an α-In2Se3-type monolayer of AlInSeTe2 (Te-Al-Se-In-Te from the bottom), the polar form is the one with its fourfold metal below, uniform polarization reversal at fixed lattice, starting with the fourfold metal below and sixfold above, s is the path length over all atoms by r²SCAN+rVV10 (remark: not checked against measurements) -> ΔE(s = 2.42 Å) 240.9 meV per 5-atom cell, ΔE(s = 2.78 Å) 288.7 meV per 5-atom cell, ΔE(s = 3.13 Å) 331.1 meV per 5-atom cell, ΔE(s = 3.42 Å) 346.1 meV per 5-atom cell, ΔE(s = 3.88 Å) 328.5 meV per 5-atom cell, ΔE(s = 4.24 Å) 306.8 meV per 5-atom cell